First-principles data

[DFT-PBE] Mo3Zr2N5 (molybdenum zirconium nitride) in R-3m, rhombohedral: N(E) within ~0.2 eV of EF = 0.513 states/eV per atom
[DFT-PBEsol] K2NiF4-type distrontium stannate in I4/mmm, tetragonal, +2% (001) biaxial strain, out-of-plane dimension fixed: hole effective mass (harmonic mean over directions) = 1.344 m0, energy relative to the unstrained structure = 8.787 meV per atom, mean in-plane stress σ∥ (positive = tensile) = 4.803 GPa
[DFT (LDA)] niobium monophosphide (NbP) in I41md, tetragonal: volume = 15.3 Å³ per atom
[PET-OMat-S (machine-learned potential)] actinium mononitride (AcN) in P63mc, hexagonal: lowest zone-centre optic mode frequency (negative when imaginary) = 61.05 1/cm
[DFT-PBEsol] MgGaTe2I in P2/m: mean bond length between the Ga site and its 4 nearest neighbours = 2.716 angstrom
[PW91] MnFeIn4O8 in F-43m, +2% biaxial strain in the (001) plane (remark: not the ground state; doubtful): N(E) within ~0.4 eV of EF = 0.225 states/eV per atom, spin polarisation in the vicinity of the Fermi level = -89.98 %
[DFT-PBEsol] KV2O5 (potassium vanadium oxide) in Pmmn, orthorhombic: volume = 14.3 Å³ per atom
[DFT-PBE] GeBiInTe4, sheet, -0.5% biaxial strain in its plane (remark: doubtful: the k-points may have missed a band edge, or a crossing of bands): hole effective mass (harmonic mean over directions) = 0.290 m0